NbPd5Ag2 in I4/mmm, no. 139
functional: r2SCAN, intrinsic part, bands filled at 300 K
remark: two meshes differ by 21
collinear spin Hall conductivity from r2SCAN with spins parallel to the spin current: 26 ħ/e S/cm

YRu2SiC in Cmcm, no. 63
functional: r2SCAN, intrinsic part, bands filled at 300 K
collinear spin Hall conductivity from r2SCAN with spins parallel to the spin current: 43 ħ/e S/cm
r2SCAN SHC: 134 ħ/e S/cm

TaNiSi in Pnma, no. 62
functional: r2SCAN, intrinsic part, bands filled at 300 K
collinear spin Hall conductivity from r2SCAN with spins parallel to the spin current: 120 ħ/e S/cm
r2SCAN SHC: -317 ħ/e S/cm

NiAs-type IrSn in P63/mmc, no. 194
functional: r2SCAN, intrinsic part, bands filled at 300 K
collinear spin Hall conductivity from r2SCAN with spins parallel to the spin current: 153 ħ/e S/cm
r2SCAN SHC: 499 ħ/e S/cm

LaNbSi in P4/nmm, no. 129
functional: r2SCAN, intrinsic part, bands filled at 300 K
remark: without its moments
collinear spin Hall conductivity from r2SCAN with spins parallel to the spin current: 216 ħ/e S/cm
r2SCAN SHC: 16 ħ/e S/cm

NiPdSn2 in P21/m
functional: r2SCAN, intrinsic part, bands filled at 300 K
collinear spin Hall conductivity from r2SCAN with spins parallel to the spin current: 82 ħ/e S/cm
r2SCAN SHC: 175 ħ/e S/cm

OsB2 in P63/mmc
functional: r2SCAN, intrinsic part, bands filled at 300 K
collinear spin Hall conductivity from r2SCAN with spins parallel to the spin current: 159 ħ/e S/cm
r2SCAN SHC: -195 ħ/e S/cm

InAs2Te in P4/mmm
functional: r2SCAN, intrinsic part, bands filled at 300 K
collinear spin Hall conductivity from r2SCAN with spins parallel to the spin current: 41 ħ/e S/cm
r2SCAN SHC: 70 ħ/e S/cm

Nb3Re2C in P4132, no. 213
functional: r2SCAN, intrinsic part, bands filled at 300 K
collinear spin Hall conductivity from r2SCAN with spins parallel to the spin current: 0 ħ/e S/cm
r2SCAN SHC: -741 ħ/e S/cm

Lu3Pd4 in R-3, no. 148
functional: r2SCAN, intrinsic part, bands filled at 300 K
collinear spin Hall conductivity from r2SCAN with spins parallel to the spin current: 64 ħ/e S/cm
r2SCAN SHC: 299 ħ/e S/cm

AuInTe2 in I-42m
functional: r2SCAN, intrinsic part, bands filled at 300 K
collinear spin Hall conductivity from r2SCAN with spins parallel to the spin current: 2 ħ/e S/cm
r2SCAN SHC: -2 ħ/e S/cm

Te3Se in C2/m, no. 12
functional: r2SCAN, intrinsic part, bands filled at 300 K
collinear spin Hall conductivity from r2SCAN with spins parallel to the spin current: 180 ħ/e S/cm
r2SCAN SHC: -23 ħ/e S/cm